As measured, GdRuSi (P4/nmm) has a saturation moment per atom of 2.3 μB (CeFeSi type, 4 K, approximate, field-oriented free powder, magnetometry). r²SCAN predicts that GdRuSi (gadolinium ruthenium silicide) (space group P4/nmm, #129) has a net spin moment of 2.56 μB per atom.
PBEsol predicts that a (100) slab of LaVNiP2 (lanthanum vanadium nickel phosphide) (space group I-4m2, #119) (3.8 Å thick layer) has a net spin moment of 0.40 μB per atom.
PBEsol predicts that a (110) slab of Cs2NaTiBr6 (cesium sodium titanium bromide) (~8 Å thick, outermost Br replaced by I) has a net spin moment of 0.10 μB per atom.
OFR2 predicts that NbMnRuIr (space group F-43m) has a net spin moment of 1.20 μB per atom.
vdW-DF gives a (101) slab of CrIr intermetallic (space group P4/mmm, #123) (10.7 Å thick layer) (remark: doubtful) a net spin moment of 0.20 μB per atom.
HSE06 gives a (11-20) slab of Ti2GaN (titanium gallium nitride) (≈9-Å-thick layer with the outermost Ti substituted by Zr, indices in the ordered crystal's lattice basis) a net spin moment of 0.06 μB per atom.
HSE06 predicts that BaEuTi2O5 (barium europium titanium oxide) (space group I4mm, #107) has a net spin moment of 0.79 μB per atom.
HSE12s predicts that a (11-20) slab of CoPt3 intermetallic (space group R-3m, #166) (6.8 Å thick layer) has a net spin moment of 0.91 μB per atom.
PBEsol gives the (11-20) surface of NdCuSi (space group P63/mmc) (4.1 Å film) a net spin moment of 1.06 μB per atom.
HISS gives NiO4Sb (space group I4_1md, #109) a net spin moment of 0.17 μB per atom.
TM gives a sheet of NiPSe3 (space group R-3) (1 layer) (remark: not the ground state) a net spin moment of 0.40 μB per atom.
r²SCAN gives the (010) surface of FeCo3Pd3 (space group Imm2) (3.5 Å film) a net spin moment of 1.51 μB per atom.
r²SCAN gives a (11-20) slab of CoPdNi4 intermetallic (space group P3m1, #156) (7.6 Å thick layer) a net spin moment of 0.87 μB per atom.
r²SCAN predicts that a (100) slab of KMnSb (potassium manganese antimonide) (space group P4/nmm, #129) (11.4 Å thick layer) (remark: not the ground state) has a net spin moment of 1.53 μB per atom.
LDA gives a (010) slab of Rb2TiF5 (rubidium titanium fluoride) (space group Immm, #71) (9.5 Å thick layer) a net spin moment of 0.12 μB per atom.
r²SCAN gives CrS8Sb3 (space group R-3m, #166) a net spin moment of 0.16 μB per atom.